{"compound": "TiSc3N4", "space_group": "Cmmm, no. 65", "system": "B interstitial (B_{i})", "method": "r2SCAN meta-GGA", "binding energy of one added B atom [eV]": -3.36, "volume that one added B atom takes up [Å³]": 9.6, "change of the cell's net moment with one B atom added [μB]": 0.00}
{"compound": "Ti3Pb2O8", "space_group": "C2/m, no. 12", "system": "Br interstitial (Br_{i})", "method": "r²SCAN+rVV10, against HSE06's band edges", "defect's donor level, below the conduction-band bottom [eV]": 1.51, "defect's acceptor level, above the valence-band top [eV]": 1.30, "defect's deepest level, from the nearer band edge [eV]": 1.30}